Calculated properties

PBEsol ΔSCF on HSE06 geometries run on SiO2 on Si(111), Si atom (bonded to 4 O at 1.60 to 1.62 Å; 4.0 Å from the defect's centre; 2.4 Å into the amorphous SiO2 from the interface) at interstitial H (charge -1; 0.6 Å into the amorphous SiO2 from the interface) in a stack (remark: atoms' shifts narrowly missed their lab check; one small model of the interface; a lower structure may be missing; the frozen core made Si's shifts 12% too large in test molecules) finished: change in the same atom's Si 2p binding energy on introducing the defect = -0.34 eV, initial-state Si 2p binding energy shift relative to the same atom in the defect-free structure = -0.33 eV, screening part of the defect-induced Si 2p core-level shift (same atom, with vs. without the defect) = -0.01 eV
PBEsol ΔSCF on r2SCAN geometries run on diamond cubic Si (space group Fd-3m), interstitial As, charge -1, atom: Si with 1 As at 2.26 Å and 3 Si at 2.29 to 2.37 Å, 2.3 Å from the defect (remark: such values missed their lab check; one k-point can split like atoms by about 0.3 eV; the frozen core may make Si's shifts 10 to 20% too large) finished: Si 2p core-electron binding energy shift (ΔCEBE) relative to the pristine lattice = -0.65 eV
PBEsol ΔSCF on HSE06 geometries run on SiO2 on the polar faces of 4H-SiC (model 3), Si atom (bonded to 1 O at 1.66 Å and 3 C at 1.88 to 1.90 Å; 0.6 Å into the 4H-SiC from the interface at the Si face (0001) of 4H-SiC) in a stack (remark: atoms' shifts narrowly missed their lab check; one small model of the interface; the frozen core made Si's shifts 12% too large in test molecules) finished: Si 2p chemical shift from the average binding energy in the bulk-like region of the 4H-SiC = 0.59 eV, Si 2p ΔBE (initial state only, vs. 4H-SiC interior average) = 0.28 eV, final-state part of the Si 2p CLS (vs. 4H-SiC interior mean) = 0.31 eV